{"compound": "AgAuSn8", "space_group": "C222, No. 21", "method": "mBEEF", "remark": "doubtful: the cell and its end members may not have kept one structure", "enthalpy of mixing ΔH_mix from the Ccce end members AuSn4 and AgSn4 [meV/atom]": 0.620}